Computed values

cubic TaNiGa intermetallic (space group F4̄3m) by DFT (r2SCAN) => effective e33 along the optimum direction 0.27 C/m², maximum longitudinal piezoelectric coefficient d33* 1.2 pC/N, highest piezoelectric d constant for shear deformation 2.1 pC/N, hydrostatic d coefficient magnitude 0.0 pC/N, maximum longitudinal piezoelectric voltage coefficient g33* 4.5 mV m/N, largest electromechanical coupling k_t² 0.1 %
rhombohedral magnesium manganese oxide MgMnO₂ (space group R3̄m) by r2SCAN+U => root-mean-square displacement of Mg along one axis at 298 K 0.068 Å, root-mean-square displacement of Mn along one axis at 298 K 0.071 Å, root-mean-square displacement of O along one axis at 298 K 0.070 Å
tetragonal magnesium beryllium sulfide MgBeS₂ (space group I4̄2d), free holes by r2SCAN+SOC => 300 K Seebeck coefficient when doped to 1e+18 carriers per cubic centimeter 594 uV/K, 300 K Seebeck coefficient when doped to 1e+19 carriers per cubic centimeter 400 uV/K, 300 K Seebeck coefficient when doped to 1e+20 carriers per cubic centimeter 225 uV/K, 300 K Seebeck coefficient when doped to 1e+21 carriers per cubic centimeter 95 uV/K
monoclinic calcium tin selenide CaSn₅Se₆ (space group C2/m), free holes by r2SCAN+SOC (remark: The undoped crystal's own electrons and holes change the coefficient by 10 μV/K or more up to 10¹⁹ per cm³ at 600 K and up to 10¹⁹ at 900 K, and the second set's often at heavier doping and lower temperature too. Those values hang on the gap, and on giving electrons and holes the same relaxation time. r2SCAN usually makes a gap too narrow. HSE06 gives these bands a gap of 0.35 eV) => 900 K Seebeck coefficient when doped to 1e+18 carriers per cubic centimeter 38 uV/K, 900 K Seebeck coefficient when doped to 1e+19 carriers per cubic centimeter 181 uV/K, 900 K Seebeck coefficient when doped to 1e+20 carriers per cubic centimeter 214 uV/K, 900 K Seebeck coefficient when doped to 1e+21 carriers per cubic centimeter 87 uV/K